Simulation summary

According to revTPSS, BeCd₂SeTe₂ in P3m1, #156 has a theoretical bandgap energy of 0.7 eV. At the HSE level, Ca3In2Al in Cmmm shows a theoretical bandgap energy of 0.0 eV. At the r²SCAN level, ZnBe₂PbSe₄ in Pm, #6 shows a theoretical bandgap energy of 0.6 eV. According to r2SCAN+rVV10, Bi₂SrS₄ in R-3m, #166 has a theoretical bandgap energy of 1.4 eV. At the HSEsol level, CdPt₃O₆ in Cmmm, #65 shows a theoretical bandgap energy of 1.2 eV. At the HSE level, NaBC in P6₃/mmc, #194 shows a theoretical bandgap energy of 1.7 eV. At the M05-2X level, Zn₂Mg₃S₃Se₂ in R3m, #160 shows a theoretical bandgap energy of 5.5 eV. At the DFT-LDA level, ZnGa2Se4 in P-42m (on the lattice of ZnIn2Se4) shows a theoretical bandgap energy of 0.5 eV. As measured, unstrained ZnGa2Se4 (phase not stated) has a band gap of 2.2 eV (298 K, approximate; structure uncertain). According to HISS, L12 TiPd3 in Pm-3m has a theoretical bandgap energy of 0.0 eV. At the HLE16 level, wurtzite BeSe (+4.5% shear, axes [1-100] and [11-20]) shows a theoretical bandgap energy of 4.2 eV. Measurements on unstrained BeSe (F-43m) find a band gap of 4.2 eV. At the HSE level, NbKO₃ in R-3, #148 shows a theoretical bandgap energy of 5.5 eV. At the PBE0 level, BiK₂OF₅ in I4mm, #107 shows a theoretical bandgap energy of 4.7 eV. According to HSE, IrCuPt4 in I422 has a theoretical bandgap energy of 0.0 eV. At the HSE level, Y3CuSnS7 in P63 (+3% biaxial strain in the (0001) plane) shows a theoretical bandgap energy of 2.9 eV. According to r²SCAN, Rb₂SeCl₄IBr in I4mm, #107 has a theoretical bandgap energy of 2.0 eV. At the DFT-LDA level, 2H-SiC (+2.4% strain applied along the [1-100] axis) shows a theoretical bandgap energy of 2.1 eV. When unstrained SiC (2H, P63mc) is measured, the band gap is 3.2 eV.